Calculated properties

When the (100) surface of CuTiGe (space group I4/mmm) (10.8 Å film) is calculated with r2SCAN+SOC, the density of states within about 0.2 eV of the Fermi level is 0.550 states/eV per atom.
When the (010) In2S3 surface (space group Fddd) (5.4 Å thin film) is calculated with HISS, the ionization potential is 7.4 eV.
When Cr23C6 (space group Fm-3m) is calculated with TM (remark: doubtful: it includes the strain energy of another functional's geometry), the formation energy is -0.1 eV/atom. In experiments on it, the formation enthalpy is -328.44 kJ/mol (298 K).
We ran DFT (PBEsol) on InGaAs2 (space group Cmmm) and found that its formation energy is -0.2 eV/atom.
We ran r2SCAN+SOC on Sc2ZnGa (space group P4/mmm) and found that its density of states within about 0.4 eV of the Fermi level is 0.583 states/eV per atom.
We ran PBEsol+DMFT on a neutral vacant chromium site (site 3 of 3) in Cr5S8 (space group C2/m) (26 atoms/cell) (remark: not the ground state) and found that its largest lasting moment of a d shell in the paramagnet is 2.717 μB and its largest instantaneous moment of a d shell is 3.051 μB.
When Ti3Ir2Zn3 (space group P-62m) is calculated with DFT (PBEsol), the computed band gap is 0.0 eV.
We ran hybrid DFT (HSE06) on germanium incorporated on the tin sublattice in hexagonal PtSn (x_Ge = 25%) and found that its density of states within about 0.4 eV of the Fermi level is 0.316 states/eV per atom.
When TiPtS3Te (space group P3m1) is calculated with r2SCAN+rVV10 (remark: doubtful: it includes the strain energy of another functional's geometry), the formation energy is -0.9 eV/atom.
We ran optB88-vdW on a neutral vacant barium site (13-fold site) in Ba7Al4Ge9 (space group Fmm2) (40-atom supercell, referenced to the pure elements) (remark: doubtful: it includes the strain energy of another functional's geometry) and found that its formation energy is 2.6 eV.
We ran DFT (PBEsol) on the (010) CuSnSbSe3 surface (space group P21/m) (8.0 Å thin film) and found that its electron affinity is 4.4 eV.
We ran PET-MAD-S 1.6 (machine-learned potential) on Sc4Rh2AuCu (space group R-3m) (remark: without LO-TO splitting) and found that its highest zone-center phonon is 254 cm-1.
We ran mTASK on BrI (space group Cmcm) (remark: doubtful) and found that its hole mass (harmonic mean over directions) is 1.455 m_e.
When Hf2NbAl (space group P4/mmm) is calculated with EV93, the density of states within about 0.4 eV of the Fermi level is 1.025 states/eV per atom.
When SrPb2O2Br2 (space group P-1) is calculated with rev-vdW-DF2, the volume is 26 Å³/atom.
When the (010) surface of Ca2GaSi (space group Amm2) (13.2 Å film) is calculated with DFT (r2SCAN), the density of states within about 0.2 eV of the Fermi level is 0.404 states/eV per atom.